Calculated properties

Calculations on Hf (space group P6₃/mmc, No. 194) with PBEsol+SOC yield an ω_p (E ∥ a) of 5.1 eV and a plasma frequency ω_p along c of 3.8 eV.
Calculations on negative charge carriers (e⁻) in Y₃AsO₇ (space group Cmcm, No. 63) with HSE06+SOC yield a 600 K Seebeck coefficient when doped to 1e+18 carriers per cubic centimeter of -534 uV/K, a 600 K Seebeck coefficient when doped to 1e+19 carriers per cubic centimeter of -337 uV/K, a 600 K Seebeck coefficient when doped to 1e+20 carriers per cubic centimeter of -156 uV/K and a 600 K Seebeck coefficient when doped to 1e+21 carriers per cubic centimeter of -48 uV/K.
Calculations on AgGaTeS (space group I2₁2₁2₁, No. 24) with r²SCAN+rVV10 and r²SCAN yield a main Raman peak position of 198 1/cm, an integrated intensity of the strongest Raman line as a percentage of the total of 32, an absolute Raman scattering efficiency of the strongest line of 2800 ×10⁻⁹ per cm per sr, a Raman efficiency summed over all modes of 8600 ×10⁻⁹ per cm per sr and an average electronic permittivity ε_el of 7.97.
With r2SCAN meta-GGA, we obtain for Sr4Nb2O9 (space group P63/m) a shortest Nb–O bond length of 1.88 angstrom and a shortest Sr–O bond length of 2.46 angstrom.
Calculations on holes in Sr2Zn3O5 (space group Immm) with HSE06+SOC yield a 900 K Seebeck coefficient when doped to 1e+18 carriers per cubic centimeter of 730 uV/K, a 900 K Seebeck coefficient when doped to 1e+19 carriers per cubic centimeter of 531 uV/K, a 900 K Seebeck coefficient when doped to 1e+20 carriers per cubic centimeter of 333 uV/K and a 900 K Seebeck coefficient when doped to 1e+21 carriers per cubic centimeter of 138 uV/K.
With r²SCAN+rVV10, we obtain for Ba2ZnSbP (space group P21/m) a 1D u_rms(Ba) at 298 K of 0.117 angstrom, a 1D u_rms(Zn) at 298 K of 0.118 angstrom, a 1D u_rms(Sb) at 298 K of 0.113 angstrom and a 1D u_rms(P) at 298 K of 0.111 angstrom.
With r²SCAN+U, we obtain for AgNiGaF6 (space group P-31c) a Δa/a (%) per 1% ΔV/V of 0.09 and a percentage lattice strain Δc/c at 1% volume dilatation of 0.83.
With r2SCAN meta-GGA, we obtain for Heusler Pd₂TiSn (space group Fm3̄m, No. 225) a dω_max/dP of 2.6 cm-1/GPa, a mode Grüneisen parameter γ of the highest optical phonon of 2.37, a minimum of −∂ln ω_i/∂ln V over modes with ω_i ≥ 50 cm-1 of 2.37 and an elastic bulk modulus of 162 GPa.